Task: estimate the r2SCAN+rVV10 result for HBr on Si(111) terminated by one F atom per surface Si atom (molecularly adsorbed at 0.87 per nm²) (remark: an idealized termination).
Answer: adsorbate net charge from Bader analysis 0.02 e and adsorbate-induced shift of the vacuum level -0.08 eV

Q: What does r2SCAN+rVV10//rev-vdW-DF2 give for H<sub>2</sub>(ads) on CH<sub>2</sub>CHCH<sub>2</sub>-precovered Ru(0001) with a CH<sub>2</sub>CHCH<sub>2</sub> areal density of 2.9 × 10^14 cm⁻² (lateral cell area: 1.02 nm²) (remark: the same calculation in rev-vdW-DF2 missed its lab check on clean surfaces)?
A: The E<sub>ads</sub> (negative if bound) is -0.59 eV.

Q: What does r2SCAN give for hydrogen at an interstitial site in tantalum (Ta) (P4<sub>2</sub>/mnm, No. 136) (alternative low-energy site, H coordinated by 4 Ta, 1.87 Å from the nearest ideal Ta position) (remark: rough, from a coarse k-mesh)?
A: The relaxation volume is 2.4 Å³.

Q: What does r2SCAN give for a Zn atom (bonded to 4 O; 3.88 Å from the defect) at an O vacancy holding two H (charge 0; as two H on metals; the missing O was bonded to 3 In and 1 Ga; nearest metals Ga at 1.8 Å, In at 2.3 Å, In at 2.4 Å, In at 2.5 Å and In at 3.6 Å) in amorphous phase of In-Ga-Zn-O with 10:1:1 cation stoichiometry (remark: such values missed their lab check; a learned potential made the glass; includes a lasting rearrangement of the glass)?
A: The C_Q(⁶⁷Zn) is -25.7 MHz and the quadrupole asymmetry parameter η is 0.72.

Task: estimate the rev-vdW-DF2//r2SCAN+rVV10 result for the reaction O-Fe(iPr-amd)* + HCOOH → O-Fe(O2CH)* + HiPr-amd (co-reactant's ligand exchange; following O-H* + Fe(iPr-amd)2 → O-Fe(iPr-amd)* + HiPr-amd; the grafted Fe is bonded to one O and one OH of the surface; iPr-amd = N,N'-diisopropylacetamidinato) on α-cristobalite SiO2(101) with 4.9 single silanols per nm² (1.63 nm² cell) (remark: not checked against measurements).
Answer: energy of adsorption before reaction, with negative values for bound states -0.68 eV, energy of the separated products relative to the separated reactants 0.14 eV, E(separated products, best site found) − E(separated reactants) -0.06 eV, energy of reaction from isolated reactants to adsorbed products, before any product desorbs -1.06 eV and desorption energy of the gas-phase product 1.20 eV

Task: estimate the r2SCAN+rVV10 result for HfO<sub>2</sub>:Ag (Pca2₁, 6.25% cation-site substitution, 4.69% of O sites vacant for charge balance) (zero external stress, random alloy modelled by one Hf<sub>30</sub>Ag<sub>2</sub>O<sub>61</sub> SQS).
Answer: mean atomic charge of Ag from Bader analysis 0.63 e, mean atomic charge of Hf from Bader analysis 2.72 e and mean atomic charge of O from Bader analysis -1.36 e

Q: What does r2SCAN give for Cu on Zn's site at the Se core of the 30° Shockley partial in ZnSe (F-43m) (Burgers vector 1/6⟨112⟩, line along ⟨110⟩, glide plane (111), lowest core structure found, one defect per 16.0 Å of line) (remark: this method missed its lab check in Si; the core shifts or is rebuilt, so it depends on the defects' spacing; includes the potential of a charged line, which depends on the cell)?
A: The E<sub>b</sub> to the dislocation (q = +1, E<sub>b</sub> > 0 attractive) is 1.28 eV and the E<sub>b</sub> to the dislocation (q = -1, E<sub>b</sub> > 0 attractive) is -0.22 eV.

Q: What does ωB97M-V/C-PCM//B3LYP-D4 give for Ge–N bond cleavage in GeF<sub>3</sub>-NHGe(OH)<sub>3</sub> (a cluster model of an oxidized germanium nitride surface) by HF in aqueous solution (3 additional explicit H₂O, etchant at 1 mol L⁻¹, associative reaction path) (remark: this method missed its lab check; in ωB97M-V/SMD it lies below a neighboring minimum, so is no barrier from that side)?
A: The ΔG of TS2 vs. separated reactants (H transfer, 25 °C) is 19.4 kJ mol⁻¹ and the ΔG(TS3, 2 H transfers) vs. separated reactants at 25 °C is 24.7 kJ mol⁻¹.

Task: estimate the r2SCAN result for a Si dangling bond (backed by three C) near the interface of SiO2 on the polar faces of 4H-SiC (0.8 Å into the 4H-SiC from interface 1, the Si face, (0001), of 4H-SiC against SiO2, total charge 0, reaction: Si-H + H′2 → Si-H′ + HH′) (remark: one path at one site in one model; an end point may not be fully relaxed; the reactants have a lower arrangement; the products have a lower arrangement; the same calculation in HSE06 missed its lab check).
Answer: reaction energy, ΔE 0.00 eV

Q: What does HSE06 on r2SCAN geometries give for an O atom (bonded to 3 Ga; 3.41 Å from the defect) at an O vacancy (charge 0; the missing O was bonded to 3 Ga; nearest metals Ga at 1.5 Å, Ga at 1.6 Å, Ga at 2.8 Å, Ga at 3.1 Å and Ga at 3.7 Å) in a-GaZnO (Ga:Zn = 5:1) (remark: such values missed their lab check; a learned potential made the glass)?
A: The ¹⁷O quadrupolar coupling constant C_Q is 4.99 MHz.

Task: estimate the PBEsol result for Mo substitution for Cu at the (112)[1-10] symmetric tilt GB in CuAl<sub>2</sub> (θ phase) (1 solute atom per 0.83 nm²) (remark: not checked against measurements; the fracture surfaces are metastable).
Answer: Rice-Wang ΔW<sub>sep</sub> per solute, no solute migration to a better surface site after cleavage (< 0 embrittling) 0.98 eV

Task: estimate the PBE0-D3(BJ)//ωB97X-D3(BJ) result for the reactant complex of the gas-phase abstraction Pt(CH3)2(cod) + O → Pt(CH2)(CH3)(cod) + OH (triplet; cod: 1,5-cyclooctadiene) (remark: not checked against measurements).
Answer: ΔH_298 with respect to the isolated reactants -75.8 kJ mol⁻¹

Q: What does r2SCAN+rVV10 give for the Co(0001) surface carrying 28.5 adsorbed hydrogen atoms per nm², with no termination before adsorption (A = 0.63 nm² per surface cell) (remark: a lower structure may exist; from a provisional projection)?
A: The baseline mean ICOHP per surviving Co–Co back bond, prior to modification, surface Co that goes on to bond 1 added H is -1.16 eV and the back-bond strength as mean ICOHP after modification, intact Co–Co bonds of surface Co bonded to 1 added H is -1.08 eV.

Q: What does rev-vdW-DF2 give for TaBr<sub>5</sub> adsorbed on Si-terminated TaSi<sub>2</sub>(10-12) precovered with 7.9 Cl per nm² (lateral cell area: 1.53 nm²) (remark: this method missed its lab check on clean surfaces; the surface itself rearranges; the layer rearranges into a lower form than its reference; may include a further rebuilding of the surface)?
A: The E<sub>ads</sub> (negative if bound) is -0.46 eV.

Task: estimate the HISS result for O_i near a-Al<sub>2</sub>O<sub>3</sub> on β-Ga<sub>2</sub>O<sub>3</sub>(-201) (0.7 Å into the β-Ga2O3 from interface 1, bonded to 3 Ga at charge +1, bonded to 3 Ga at charge -2) (remark: one site in one model; the defect moves or rebonds away from this site; not converged with the cell's size; its depth differs with its charge; the same calculation in HSE06 missed its lab check).
Answer: defect transition energy (0/-2) measured upward from the top of the β-Ga<sub>2</sub>O<sub>3</sub> valence band 4.14 eV

Q: What does HSE06 ΔSCF on r2SCAN+rVV10 geometries give for a surface Ti atom (bonded to 5 O, and to Cl of the adsorbate; 1.6 Å below the adsorbate-free surface's top heavy atom; one of 2 alike) beside intact adsorbed SiCl4 on hydroxylated (001) face of anatase-phase TiO<sub>2</sub> bearing 4.7 terminal OH groups per square nanometer (at a coverage of 0.78/nm²) (remark: its lab check passed, but had no case like this; the real surface's full reconstruction is left out; less sure for a transition metal in a compound)?
A: The ΔBE(Ti 2p3/2) vs. the substrate peak is -0.10 eV.